First-principles data

formula; space group; case; theory; result
monoclinic Y2C3N6; C2/m; -4.5% biaxial strain in the (001) plane, other dimensions held; r2SCAN; lowest optical phonon at the zone centre (negative if imaginary) 119.1 cm⁻¹
Cd6Te5Se; P31m; -; WC; electron effective mass 0.05 electron masses
trigonal Sn2SSe2Te; P3m1; -; rev-vdW-DF2; calculated band gap 0.00 eV
tetragonal LaAgSi (lanthanum silver silicide); I4_1md; -2.4% biaxial strain in the (001) plane; PET-MAD-S 1.6 (machine-learned potential); "energy relative to the unstrained cell 11.78 meV/atom; mean in-plane stress, positive in tension -3.507 GPa"
orthorhombic Rb4AuCl3 (rubidium gold chloride); Cmmm; on the lattice of Rb4AuBr3; r2SCAN; "lowest optical phonon at the zone centre (negative if imaginary) 33.16 cm⁻¹; mean electronic relative permittivity 2.427; long-wavelength refractive index (mean over directions) 1.558"
KCuO; I4/mmm; +3% biaxial strain in the (001) plane, other dimensions held; r2SCAN; lowest optical phonon at the zone centre (negative if imaginary) 64.60 cm⁻¹
monoclinic Sc4Te3SeS3; C2; -; PET-OMAD-S+D3(BJ) (machine-learned potential); volume 22.2 Å³ per atom
SrPb2Bi; P4/mmm; +1.6% biaxial strain in the (110) plane, other dimensions held; HSE06; calculated band gap 0.00 eV